DFT results

mBEEF gives a neutral Pt vacancy in VPtGa (Cmcm) (24-atom cell, μ$_{i}$ = μ$_{i}$(pure element)) (remark: doubtful: it includes the strain energy of another functional's geometry) a defect formation enthalpy ΔH$_{f}$ of 2.6 eV.
MACE-MPA-0+D3(BJ) (machine-learned potential) predicts that a neutral O vacancy (3-fold site) in YTaO$_{4}$ (Pmn2$_{1}$) (24-atom cell, μ$_{i}$ = μ$_{i}$(pure element)) has a defect formation enthalpy ΔH$_{f}$ of 5.6 eV.
PET-OMat-S (machine-learned potential) predicts that a neutral interstitial B atom in Co$_{2}$AuSe$_{4}$ (I4$_{1}$/amd) (28-atom cell, μ$_{i}$ = μ$_{i}$(pure element)) has a defect formation enthalpy ΔH$_{f}$ of 1.4 eV.
DFT-PBEsol predicts that a neutral In antisite on the Ba site (site 2 of 2) in Ba$_{3}$In$_{2}$WO$_{9}$ (P-3m1) (45-atom cell, μ$_{i}$ = μ$_{i}$(pure element)) has a defect formation enthalpy ΔH$_{f}$ of 5.0 eV.
DFT-r2SCAN predicts that a neutral La antisite on the Y site (site 3 of 3) in LaY$_{5}$As$_{6}$ (C2/m) (36-atom cell, μ$_{i}$ = μ$_{i}$(pure element)) has a defect formation enthalpy ΔH$_{f}$ of 0.2 eV.
TM gives a neutral As vacancy (site 1 of 3) in Y$_{6}$PAs$_{5}$ (C2/m) (36-atom cell, μ$_{i}$ = μ$_{i}$(pure element)) (remark: doubtful: it includes the strain energy of another functional's geometry) a defect formation enthalpy ΔH$_{f}$ of 3.4 eV.
DFT (LDA) predicts that a neutral As antisite on the Sb site (next to 3 Al and 1 In) in ordered In$_{0.5}$Al$_{0.5}$As$_{0.25}$Sb$_{0.75}$ (P1) (32-atom cell, μ$_{i}$ = μ$_{i}$(pure element)) (remark: doubtful: it includes the strain energy of another functional's geometry) has a defect formation enthalpy ΔH$_{f}$ of -0.2 eV.
DFT-PBEsol predicts that a neutral B interstitial in Pd2Au (I4/mmm) (27-atom cell, Pd-rich) (remark: doubtful) has a defect formation enthalpy ΔH$_{f}$ of -0.9 eV.
rVV10 predicts that a neutral As vacancy (3-fold site) in As3Se2 (R-3m) (35-atom cell, As-rich) has a defect formation enthalpy ΔH$_{f}$ of 0.5 eV.
r²SCAN+rVV10 gives a neutral Rh vacancy in RhBi4 (C2/m) (30-atom cell, Rh-rich) (remark: doubtful: it includes the strain energy of another functional's geometry) a defect formation enthalpy ΔH$_{f}$ of 1.1 eV.
DFT-PBEsol predicts that a neutral Cu interstitial in PtPdF5 (C2/c) (28-atom cell, from the pure elements) (remark: doubtful) has a defect formation enthalpy ΔH$_{f}$ of 0.1 eV.
DFT-PBEsol predicts that a neutral In vacancy (next to 2 In, 6 Ni and 1 Sn) in Ni$_{2}$InSn (Pmm2) (24-atom cell, μ$_{i}$ = μ$_{i}$(pure element)) has a defect formation enthalpy ΔH$_{f}$ of 1.9 eV.
SevenNet-l3i5 (machine-learned potential) predicts that a neutral Zn vacancy (site 3 of 6) in Zn6S5Se (P1) (36-atom cell, from the pure elements) has a defect formation enthalpy ΔH$_{f}$ of 3.8 eV.
DFT-HSE06 predicts that a neutral Y antisite on the In site (site 1 of 3) in ordered YSc$_{1.5}$In$_{1.5}$N$_{4}$ (P-4m2) (32-atom cell, μ$_{i}$ = μ$_{i}$(pure element)) has a defect formation enthalpy ΔH$_{f}$ of -4.3 eV.
PET-OMAD-S (machine-learned potential) predicts that a neutral S antisite on the Cu site in CuS$_{2}$ (R-3m) (24-atom simulation cell, Cu-rich chemical potentials) has a defect formation enthalpy ΔH$_{f}$ of 2.4 eV.
DFT (LDA) gives a neutral Ga-on-As antisite (site 1 of 4) in Ga6AlAs7 (C2) (56-atom cell, from the pure elements) (remark: doubtful: it includes the strain energy of another functional's geometry) a defect formation enthalpy ΔH$_{f}$ of 2.2 eV.
DFT-r2SCAN gives a neutral interstitial Ar atom in Ag$_{2}$HgBr$_{4}$ (I-42m) (35-atom cell, μ$_{i}$ = μ$_{i}$(pure element)) a defect formation enthalpy ΔH$_{f}$ of 0.6 eV.
DFT-PBEsol gives a neutral Nb vacancy in FeNbF$_{6}$ (Fm-3m) (32-atom cell, μ$_{i}$ = μ$_{i}$(pure element)) a defect formation enthalpy ΔH$_{f}$ of 5.5 eV.
DFT (LDA) gives a neutral Al vacancy in ordered Ga$_{0.8}$Al$_{0.2}$Sb (I-4m2) (50-atom cell, μ$_{i}$ = μ$_{i}$(pure element)) (remark: doubtful: it includes the strain energy of another functional's geometry) a defect formation enthalpy ΔH$_{f}$ of 2.5 eV.
mBEEF predicts that a neutral Sc vacancy in ScRh$_{3}$B$_{4}$ (P6$_{3}$/m) (32-atom cell, μ$_{i}$ = μ$_{i}$(pure element)) (remark: doubtful: it includes the strain energy of another functional's geometry) has a defect formation enthalpy ΔH$_{f}$ of 4.5 eV.
mBEEF gives a neutral interstitial H atom in stillwellite-type SrBPO$_{5}$ (24-atom cell, μ$_{i}$ = μ$_{i}$(pure element)) (remark: doubtful: it includes the strain energy of another functional's geometry) a defect formation enthalpy ΔH$_{f}$ of 3.2 eV.
DFT (LDA) gives a neutral Ga vacancy (site 1 of 4) in Ga$_{4}$Al$_{4}$N$_{7}$As (Cm) (32-atom cell, μ$_{i}$ = μ$_{i}$(pure element)) (remark: doubtful: it includes the strain energy of another functional's geometry) a defect formation enthalpy ΔH$_{f}$ of 0.6 eV.
DFT-HSE06 predicts that a neutral Ti vacancy in Ti$_{2}$Ru$_{3}$IrAl$_{2}$ (P4/mmm) (32-atom cell, μ$_{i}$ = μ$_{i}$(pure element)) (remark: doubtful: it includes the strain energy of another functional's geometry) has a defect formation enthalpy ΔH$_{f}$ of 6.2 eV.
SCAN+rVV10 predicts that a neutral H interstitial in CsH$_{2}$N (P1) (52-atom cell, μ$_{i}$ = μ$_{i}$(pure element)) (remark: doubtful: it includes the strain energy of another functional's geometry) has a defect formation enthalpy ΔH$_{f}$ of 0.5 eV.